Simulation summary

LC-ωPBE-D3(BJ)/SMD//B3LYP-D4 gives hydrolytic cleavage of the silicon–oxygen bond of the SiO2 model compound Si(OH)3-OSi(OH)3 by H3O⁺ in aqueous acid (associative pathway, 6 additional explicit waters, etchant concentration 1 mol/L) (remark: this method missed its lab check; in ωB97M-V/SMD it lies below a neighboring minimum, so is no barrier from that side; probably too high, as the hydronium must stay beside the bond) a first transition-state free energy referenced to the reactants at infinite separation (silicon–oxygen bond formation, 25 °C) of 59.9 kJ/mol.
PBE0-D3(BJ)/SMD//B3LYP-D4 predicts that Si–O bond cleavage in Si(OSiH3)F2-OSiH3 (a cluster model of SiO2) by OH⁻ in aqueous solution (associative pathway, 2 additional explicit waters, etchant concentration 1 mol/L) (remark: this method missed its lab check) has a ΔG‡(TS1) vs. separated reactants (Si–O formation + H transfer, 25 °C) of 29.1 kJ/mol, a Gibbs free energy of the intermediate (adduct) relative to the separated reactants at 25 °C of -53.3 kJ/mol, a ΔG‡(TS2) with respect to the separated reactants for Si–O bond scission at 25 °C of 3.0 kJ/mol and a Gibbs free energy change from the separated reactants to the product complex at 25 °C of -48.3 kJ/mol.